* Li2UN2 in P-3m1: r2SCAN+D4 atomic volume 11.5 Å³ per atom
* tetragonal SnCaNaKO4 in I-4, tetragonal: HSE06 atomic volume 17.3 Å³ per atom
* trigonal Zn2CuTmO4 in P-3m1, trigonal: r²SCAN atomic volume 13.1 Å³ per atom
* cubic RhNi6O8 in Fm-3m, cubic: r²SCAN atomic volume 9.7 Å³ per atom
* monoclinic HfY4N5 in C2/m, monoclinic: r²SCAN atomic volume 13.9 Å³ per atom
* hexagonal BiTi2As in P63/mmc, hexagonal: OFR2 atomic volume 19.5 Å³ per atom
* rhombohedral In3MgAs3Te in R3m, rhombohedral: r2SCAN+rVV10 atomic volume 29.3 Å³ per atom
* orthorhombic ZrSc4N5 in Cmmm, orthorhombic: r²SCAN atomic volume 11.5 Å³ per atom